Computed values

[r²SCAN] CaMn4Ge6 (space group I-42m): net magnetization = 0.76 Bohr magnetons per atom
[PET-OMat-S (machine-learned potential)] Co5 Ni2 Rh1 (space group Pmmn, no. 59), neutral Ni vacancy (V_Ni), 32-atom host supercell, chemical potentials taken from the elemental phases: defect formation energy = 1.70 eV
[optB88-vdW] ordered Hf0.5Ti0.5Si2 (space group Pmma, no. 51): density of electronic states g(E) within roughly 0.4 eV on either side of the Fermi level = 0.272 states/eV per atom
[MACE-MPA-0 (machine-learned potential)] Cd2 K2 O4 Sr1 (space group C2/m, no. 12): bulk modulus K = 43 GPa
[HSE12s] ordered Sn0.4Ge0.6Se0.2Te0.8 (space group Imm2, no. 44): calculated Eg = 0.19 eV
[mBEEF] InAl2P2Sb (space group I-4m2): volume per atom = 24.9 Å³ per atom
[PBEsol] Hg1 Se4 Si1 Tl2 (space group I-42m, no. 121), (001) facet, 13.4-Å-thick slab: work function = 5.48 eV
[r²SCAN] O8 V2 Zn3 (space group Cmce, no. 64), Hf replacing vanadium (Hf_V), site fraction 1/4 (remark: doubtful: the moment doesn't fit the electron count, so bands are partly filled on this k-mesh): net μ_spin per cell = 0.541 μB, maximum local spin moment = 0.092 μB